Calculations on one Ar atom in amorphous TiSi2O6 (at one cell's bottleneck, in a ring of 1 Ti, 7 Si and 8 O atoms, centred 1.75 Å from the nearest atom of the undisturbed glass, closest contact Ar to O 2.66 Å) with r2SCAN+rVV10 (remark: not checked against measurements; a learned potential made the glass) yield an activation energy of permeability (peak of the lowest-barrier path across the glass, gas-phase reference) of 1.20 eV, a percolation barrier for diffusion through the glass, measured from the deepest site of 1.48 eV and a zero-point vibrational energy correction to the permeation barrier height of 0.03 eV.
With r2SCAN+rVV10, we obtain for one Kr atom in glassy GeS₂ (bottleneck of one cell, d(center–nearest atom) = 1.94 Å in the unperturbed host, guest–host d_min = 3.22 Å for Kr···S) (remark: not checked against measurements; a learned potential made the glass) an activation energy of permeability (peak of the lowest-barrier path across the glass, gas-phase reference) of 1.01 eV, a percolation barrier for diffusion through the glass, measured from the deepest site of 1.18 eV and a zero-point vibrational energy correction to the permeation barrier height of 0.01 eV.
With rev-vdW-DF2 on r2SCAN+rVV10 geometries, we obtain for one He atom in a-SiO_x with x = 1.75 (simulation cell: Si₄₀O₇₀) (remark: not checked against measurements; the glass is a bond-switching model) a median percolation barrier for permeation through 5 glass cells, each measured from the free gas of 0.26 eV.
With r2SCAN+rVV10, we obtain for one HF molecule in glassy GeO₂ (bottleneck of one cell, d(center–nearest atom) = 1.33 Å in the unperturbed host, guest–host d_min = 1.31 Å for H···O) (remark: not checked against measurements; a learned potential made the glass; the gas reacts beyond the saddle; one of the path's saddles is unconfirmed, so the barrier may be too low) an activation energy of permeability (peak of the lowest-barrier path across the glass, gas-phase reference) of 0.13 eV, a percolation barrier for diffusion through the glass, measured from the deepest site of 0.79 eV and a zero-point vibrational energy correction to the permeation barrier height of 0.05 eV.
With rev-vdW-DF2 on r2SCAN+rVV10 geometries, we obtain for one triplet O2 molecule in glassy Al₂O₃ (bottleneck of one cell, d(center–nearest atom) = 1.63 Å in the unperturbed host, guest–host d_min = 1.92 Å for O···Al) (remark: not checked against measurements; a learned potential made the glass; bonds of the glass change; the search can miss sites where the gas takes an electron or reacts; for the intact gas, which may also react with the glass; the gas reacts beyond the saddle; the gas is partly an ion, which semilocal DFT favours; some of the gas's spin passes to the glass; a lower path may be missing) an activation energy of permeability (peak of the lowest-barrier path across the glass, gas-phase reference) of 4.49 eV and a percolation barrier for diffusion through the glass, measured from the deepest site of 3.84 eV.
Calculations on one Cl2 molecule in amorphous SiO2 with one OH group to six Si (modelled as Si36O75H6) (at one cell's bottleneck, in a ring of 11 Si and 11 O atoms, centred 2.07 Å from the nearest atom of the undisturbed glass, closest contact Cl to O 2.68 Å) with rev-vdW-DF2 on r2SCAN+rVV10 geometries (remark: not checked against measurements; the glass is a bond-switching model; counted from a lower form of the glass; a lower path may be missing) yield an activation energy of permeability (peak of the lowest-barrier path across the glass, gas-phase reference) of 2.16 eV and a percolation barrier for diffusion through the glass, measured from the deepest site of 2.40 eV.
Calculations on one N2 molecule in amorphous Hf2Si2O5N2 (at one cell's bottleneck, in a ring of 4 Hf, 2 Si, 1 N and 5 O atoms, centred 1.08 Å from the nearest atom of the undisturbed glass, closest contact N to O 2.35 Å) with PBE0-D3(BJ) on r2SCAN+rVV10 geometries (remark: not checked against measurements; a learned potential made the glass; bonds of the glass change; for the intact gas, which may also react with the glass; the barrier is only a lower bound for its path) yield an activation energy of permeability (peak of the lowest-barrier path across the glass, gas-phase reference) of 4.01 eV and a percolation barrier for diffusion through the glass, measured from the deepest site of 4.54 eV.
Calculations on one Ne atom in glassy Al₂SiO₅ (at one cell's bottleneck, in a ring of 3 Al, 3 Si and 6 O atoms, centred 1.69 Å from the nearest atom of the undisturbed glass, closest contact Ne to O 2.36 Å) with rev-vdW-DF2 on r2SCAN+rVV10 geometries (remark: not checked against measurements; a learned potential made the glass) yield an activation energy of permeability (peak of the lowest-barrier path across the glass, gas-phase reference) of 1.28 eV and a percolation barrier for diffusion through the glass, measured from the deepest site of 1.21 eV.
Calculations on one Cl2 molecule in amorphous Si4O5N2 (at one cell's bottleneck, in a ring of 7 Si, 3 N and 4 O atoms, centred 2.13 Å from the nearest atom of the undisturbed glass, closest contact Cl to O 2.57 Å) with rev-vdW-DF2 on r2SCAN+rVV10 geometries (remark: not checked against measurements; a learned potential made the glass; for the intact gas, which may also react with the glass) yield an activation energy of permeability (peak of the lowest-barrier path across the glass, gas-phase reference) of 4.15 eV and a percolation barrier for diffusion through the glass, measured from the deepest site of 3.94 eV.
With PBE0-D3(BJ) on r2SCAN+rVV10 geometries, we obtain for one Kr atom in amorphous hydrogenated silicon with 10 at.% hydrogen content (simulated as H₁₂Si₁₀₈) (at one cell's bottleneck, in a ring of 11 Si atoms, centred 0.69 Å from the nearest atom of the undisturbed glass, closest contact Kr to H 2.38 Å) (remark: not checked against measurements; a learned potential made the glass) an activation energy of permeability (peak of the lowest-barrier path across the glass, gas-phase reference) of 3.36 eV and a percolation barrier for diffusion through the glass, measured from the deepest site of 2.68 eV.
Calculations on one He atom in glassy CaMgSi₂O₆ with r2SCAN on r2SCAN+rVV10 geometries (remark: not checked against measurements; a learned potential made the glass; in some cells what the saddle joins is unconfirmed, or the barrier is only a lower bound for its path) yield a median percolation barrier for permeation through 5 glass cells, each measured from the free gas of 0.92 eV and an activation energy for diffusion, from the most stable site to the top of the easiest path through the glass (median of 5 cells) of 0.81 eV.